Calculated properties

DFT-PBEsol run on Mg4RhPd2Au (R-3m), (11-20) surface, 4.5 Å film (remark: doubtful) finished: density of states N(E) averaged over approximately EF ± 0.2 eV = 0.204 states/eV per atom
DFT-PBEsol run on Au2Ag8In (C2/m), (001) surface, 18.7 Å film finished: density of states N(E) averaged over approximately EF ± 0.2 eV = 0.276 states/eV per atom
r²SCAN+rVV10 run on Ir3Pt (No. 166) finished: density of states N(E) averaged over approximately EF ± 0.2 eV = 1.024 states/eV per atom, mean magnitude of the group velocity on the Fermi surface = 5.496 10⁵ m/s
rev-vdW-DF2 run on Pd2AuSi4 (R-3m) finished: density of states N(E) averaged over approximately EF ± 0.2 eV = 0.286 states/eV per atom
DFT (r2SCAN) run on YScSe2 (11-20) (No. 160), 7.6-Å-thick slab finished: density of states N(E) averaged over approximately EF ± 0.2 eV = 0.636 states/eV per atom
hybrid DFT (HSE06) run on ScInO (10-11) (No. 166), 5.9-Å-thick slab finished: density of states N(E) averaged over approximately EF ± 0.2 eV = 0.173 states/eV per atom
DFT-PBEsol run on YCu2Zn (100) (No. 62), 10.2-Å-thick slab finished: density of states N(E) averaged over approximately EF ± 0.2 eV = 0.458 states/eV per atom
DFT-PBEsol run on CaIr4Si2 (001) (No. 136), 9.6-Å-thick slab finished: density of states N(E) averaged over approximately EF ± 0.2 eV = 0.768 states/eV per atom
DFT-PBEsol run on Cr4Ru, (100) film, about 10 Å thick ({210} on the underlying cubic axes), with Ta for the outermost Cr finished: density of states N(E) averaged over approximately EF ± 0.2 eV = 1.151 states/eV per atom, degree of spin polarisation around EF = -3.53 %, largest local magnetic moment (spin contribution) = 0.280 μ_B
GAM run on MgYPd (P-62m), (10-10) surface, 19.2 Å film finished: density of states N(E) averaged over approximately EF ± 0.2 eV = 0.867 states/eV per atom
DFT (r2SCAN) run on Ta4AuC2As (11-20) (No. 187), 4.8-Å-thick slab finished: density of states N(E) averaged over approximately EF ± 0.2 eV = 0.584 states/eV per atom
r²SCAN+D3(BJ)-ATM+SOC run on Mg3WN3 (001) (No. 63), 6.6-Å-thick slab finished: density of states N(E) averaged over approximately EF ± 0.2 eV = 0.233 states/eV per atom
DFT (r2SCAN) run on Ba2CuO4 (001) (No. 139), 12.8-Å-thick slab finished: density of states N(E) averaged over approximately EF ± 0.2 eV = 0.548 states/eV per atom
DFT-PBEsol run on MnFe2Ni3 (No. 38) finished: density of states N(E) averaged over approximately EF ± 0.2 eV = 1.374 states/eV per atom, degree of spin polarisation around EF = -2.55 %, Hill-averaged shear modulus GH = 74.11 GPa, Young's modulus (Voigt–Reuss–Hill average) = 187.4 GPa, largest local magnetic moment (spin contribution) = 2.665 μ_B, Poisson's ratio (Voigt–Reuss–Hill average) = 0.265
r²SCAN+rVV10 run on Mg5Ni (No. 123) finished: density of states N(E) averaged over approximately EF ± 0.2 eV = 0.394 states/eV per atom
DFT (LDA) run on ScRh4 (110) (No. 87), 12.9-Å-thick slab finished: density of states N(E) averaged over approximately EF ± 0.2 eV = 1.356 states/eV per atom
MVS run on Ca2RhAl (No. 160) finished: density of states N(E) averaged over approximately EF ± 0.2 eV = 0.612 states/eV per atom
r²SCAN+rVV10 run on Hf2TaIr (110) (No. 123), 4.6-Å-thick slab finished: density of states N(E) averaged over approximately EF ± 0.2 eV = 0.752 states/eV per atom
HSEsol+SOC run on Mg8Bi (110) (No. 139), 13.7-Å-thick slab finished: density of states N(E) averaged over approximately EF ± 0.2 eV = 0.441 states/eV per atom
hybrid DFT (HSE06) run on Sc2Co3Al (10-10) (No. 194), 4.3-Å-thick slab finished: density of states N(E) averaged over approximately EF ± 0.2 eV = 0.396 states/eV per atom, degree of spin polarisation around EF = 9.43 %, largest local magnetic moment (spin contribution) = 1.906 μ_B
r²SCAN+rVV10 run on Rh8Co (110) (No. 139), 11.3-Å-thick slab (remark: not the ground state) finished: density of states N(E) averaged over approximately EF ± 0.2 eV = 1.418 states/eV per atom, degree of spin polarisation around EF = 0.56 %, largest local magnetic moment (spin contribution) = 2.289 μ_B
DFT (r2SCAN) run on Rh2AgGa2 (100) (No. 127), 14.2-Å-thick slab finished: density of states N(E) averaged over approximately EF ± 0.2 eV = 0.400 states/eV per atom
r²SCAN+rVV10 run on La3Ni2Si3 (Cmcm), (010) surface, 10.9 Å film finished: density of states N(E) averaged over approximately EF ± 0.2 eV = 0.588 states/eV per atom
hybrid DFT (HSE06) run on LaAg2Zn2 (100) (No. 139), 6.4-Å-thick slab finished: density of states N(E) averaged over approximately EF ± 0.2 eV = 0.588 states/eV per atom
hybrid DFT (HSE06) run on ScZrPtPd (No. 216) finished: density of states N(E) averaged over approximately EF ± 0.2 eV = 0.616 states/eV per atom, mean magnitude of the group velocity on the Fermi surface = 5.488 10⁵ m/s
TM run on Sr2PdAg, (110) film, about 13 Å thick (remark: doubtful) finished: density of states N(E) averaged over approximately EF ± 0.2 eV = 0.547 states/eV per atom
hybrid DFT (HSE06) run on HfPd2Au6, thin film exposing the (100) face, about 12 Å thick, orientation given in the ordered crystal's axes, with mercury in place of the outermost gold finished: density of states N(E) averaged over approximately EF ± 0.2 eV = 0.299 states/eV per atom
MS1 run on CoNi5 (No. 123) finished: density of states N(E) averaged over approximately EF ± 0.2 eV = 0.928 states/eV per atom, degree of spin polarisation around EF = -66.95 %, largest local magnetic moment (spin contribution) = 1.861 μ_B
DFT (r2SCAN) run on CmAs (001) (No. 225), 11.6-Å-thick slab finished: density of states N(E) averaged over approximately EF ± 0.2 eV = 0.077 states/eV per atom, degree of spin polarisation around EF = 90.13 %, largest local magnetic moment (spin contribution) = 6.595 μ_B
DFT-PBEsol run on Ti4RuPd (110) (No. 123), 8.6-Å-thick slab finished: density of states N(E) averaged over approximately EF ± 0.2 eV = 1.162 states/eV per atom
DFT (r2SCAN) run on WMoIrAg, thin film exposing the (001) face, around 10 Å in thickness, indices relative to the ordered structure's axes finished: density of states N(E) averaged over approximately EF ± 0.2 eV = 0.906 states/eV per atom
DFT (r2SCAN) run on Zr2Ge (I4/mcm), (101) surface, 10.4 Å film finished: density of states N(E) averaged over approximately EF ± 0.2 eV = 0.698 states/eV per atom